Simulation summary

compound & space group & system & measured & functional & remark & result \\
\hline
ScMnAl & Imma, orthorhombic & - & - & r2SCAN meta-GGA & - & density of states within about 0.2 eV of the Fermi level 0.828 states/eV per atom; largest spin moment on one atom 3.106 μB \\
Co$_{4}$AgCu & Amm2, orthorhombic & - & - & r2SCAN meta-GGA & - & lattice constant a 4.136 Å; lattice constant b 7.817 Å; lattice constant c 4.491 Å; density 9.314 g/cm³; mean distance to the nearest neighbour 2.491 Å \\
PtCu6In & P-6m2 & at 7.5 GPa & - & r2SCAN meta-GGA & - & change in volume -4.211 % \\
LaFeO3 & P4/mbm & - & LaFeO3 (orthorhombic perovskite, Pnma): saturation moment per atom 0.0088 μB (single crystal, in a saturating field, weak ferromagnetic moment of canted antiferromagnet, bulk) & optB88-vdW+U+SOC & - & magnetic moment 1.0 μB per atom \\
Ca$_{3}$Nb$_{2}$O$_{8}$ & R$\bar{3}$m, rhombohedral & - & - & DFT (PBEsol) & - & formation energy -3.0 eV per atom \\
AuAsS & Pca2$_{1}$, orthorhombic & (001) plane strained biaxially by -1.5% & - & HSE06+D3 & - & volume 21 Å³ per atom \\
Sr$_{3}$Ru$_{2}$O$_{7}$ (bilayer strontium ruthenate) & I4/mmm, tetragonal & - & - & DFT (PBEsol) & - & formation energy -2.1 eV per atom \\
ZnHfO$_{3}$ & R$\bar{3}$, rhombohedral & keeping the ZnTiO$_{3}$ lattice & - & DFT (PBEsol) & - & elastic constant C33 314.9 GPa; elastic constant C44 63.00 GPa; Poisson's ratio (Hill average) 0.397; longitudinal speed of sound in a polycrystal 6.185 km/s; transverse speed of sound in a polycrystal 2.556 km/s; elastic Debye temperature 396.2 K \\
Mg2ZnSe2Te & I-4m2 & - & - & HSE06 hybrid DFT & - & theoretical smallest direct gap 2.598 eV \\
BePb5S4Te2 & P3m1 & - & - & HSEsol & - & theoretical band gap 1.1 eV \\
Nb$_{2}$MoO$_{6}$ & P$\bar{3}$1c, trigonal & - & - & PBEsol+DMFT & - & largest lasting moment of a d shell in the paramagnet 1.404 μB; largest instantaneous moment of a d shell 2.060 μB \\
TiNi$_{2}$ & Immm, orthorhombic & - & - & AM05 & doubtful: it relaxed to a cell whose proportions differ from the given one's by over 8% & volume 12 Å³ per atom \\